Within r2SCAN+rVV10, polar orthorhombic (Pca21) HfO₂ with La on 6.25% of the cation sites and compensating vacancies on 1.56% of the O sites (epitaxially strained to the (001) plane of the polar phase at -3% biaxial strain, in its own lowest-energy orientation, single Hf₃₀La₂O₆₃ SQS) is found to have a Bader charge of La (average) of 2.13 e, a Bader charge of Hf (average) of 2.72 e and a Bader charge of O (average) of -1.36 e.

the precursor complex in the gas-phase ligand metathesis of TiH₃F with BH₃ giving TiH₄ and BH₂F (spin-zero state) was studied in r2SCAN-D4//ωB97X-D3(BJ) (remark: not checked against measurements), where its enthalpy relative to the separated reactants at 298 K equals -248.6 kJ mol⁻¹.

Within r2SCAN+rVV10, one Ca atom on free-standing pristine monolayer 1H-MoSe2 (at the transition state for passing through) is found to have a distance from the sheet's mid-plane of 0.78 Å, an atoms-in-molecules (AIM) charge on Ca of 1.25 e, a Hirshfeld spin moment of Ca of 0.00 μ_B, a M_tot of 0.0 μ_B, a shortest Ca–Se interatomic distance of 2.48 Å and a shortest Ca–Mo interatomic distance of 2.56 Å.

The Li_Hf defect in ZrHfO₄ (space group Cmmm) was studied in DFT-HSE06 (remark: the host's gap may be too narrow), where its (+/0) defect level above the top of the valence band equals 0.64 eV and its (+/0) defect level below the bottom of the conduction band equals 4.71 eV.

A Zn atom (bonded to 4 O; 2.49 Å from the defect) at an O vacancy (charge +2; the missing O was bonded to 2 In and 2 Zn; nearest metals In at 2.2 Å, Zn at 2.2 Å, In at 2.4 Å, Zn at 2.5 Å and Zn at 3.2 Å) in amorphous indium zinc oxide with an atomic In:Zn ratio of 1:5 was studied in DFT-r2SCAN (remark: not checked against measurements; a learned potential made the glass; the structure isn't a minimum in HSE06; without the cell's charged background, about 0.2 eV higher per unit of positive charge; with the core hole its sign may differ), where its ΔEB(Zn 1s, initial state) with respect to the pristine-film Zn average equals 0.00 eV and its initial-state Zn 1s core-level binding energy shift relative to the same atom in the defect-free structure equals -0.02 eV.

An O atom (neighbours Ga at 1.82 Å (which has 4 O), Ga at 1.87 Å (4 O), Ga at 2.06 Å (5 O)) in amorphous gallium zinc oxide with an atomic Ga:Zn ratio of 5:1 (defect-free, melt-quenched sample 3) was studied in r2SCAN ΔSCF (remark: not checked against measurements; a learned potential made the glass), where its O 1s XPS binding energy shift vs. the mean over O atoms in the defect-free film equals 0.35 eV.

An O atom (in C6O6W; bonded to C; 4.7 Å above the adsorbate-free surface's top heavy atom) of reacted W(CO)6 (turned into C6H2NO6W (with NH2 from the slab, on Hf)) on aminated m-HfO₂(001) with 3.8 bridging NH₂/nm² and 3.8 bridging OH/nm² (adsorbate coverage of 0.95 per nm²) was studied in HSE06 ΔSCF on r2SCAN+rVV10 geometries (remark: its lab check passed, but had no case like this; the surface is metastable, as it has a lower form; other products may be lower), where its O 1s binding energy (referenced to the vacuum level of the adsorbate-free surface, calibrated to one measured line) equals 537.20 eV and its XPS chemical shift of O 1s from the substrate component equals 2.51 eV.

Within G0W0@ωB97X-D3(BJ)//ωB97X-D3(BJ), gaseous MoOCl(NEtMe) (name: chloro(ethylmethylamido)oxomolybdenum) (remark: not checked against measurements; a ground state's spin is unsure) is found to have a BE of occupied level 7 (levels counted from the highest, degeneracies grouped) of 11.5 eV, a BE of occupied level 8 (levels counted from the highest, degeneracies grouped) of 11.6 eV, a BE of occupied level 9 (levels counted from the highest, degeneracies grouped) of 11.9 eV, a BE of occupied level 10 (levels counted from the highest, degeneracies grouped) of 12.6 eV, a BE of occupied level 11 (levels counted from the highest, degeneracies grouped) of 13.1 eV and a BE of occupied level 12 (levels counted from the highest, degeneracies grouped) of 13.2 eV.